## K2TlInCl8 (space group I-4), at 3 GPa
r2SCAN results
relative volume variation: -12.68 %

## ScInAl2N4 (space group P-4m2), at 5 GPa
r2SCAN results
relative volume variation: -2.687 %

## ordered PtSe1.2Te0.8 (space group P3m1), under an applied pressure of 0.5 GPa
r2SCAN+D3(BJ) results
relative volume variation: -1.008 %

## Al2WO6 (space group P-31m), at 7.5 GPa
r2SCAN results
relative volume variation: -2.599 %

## C3 Si1 Ti1 V1 (space group P3m1), under an applied pressure of 1.5 GPa
r2SCAN results
relative volume variation: -0.740 %

## Te (space group R-3), under an applied pressure of 1 GPa
HSE06 results
relative volume variation: -10.22 %

## ordered AlP0.75As0.25 (space group R3m), under an applied pressure of 8 GPa
r2SCAN results
relative volume variation: -7.527 %

## SnSi6C (space group P3m1), at 5 GPa
PBEsol results
relative volume variation: -4.981 %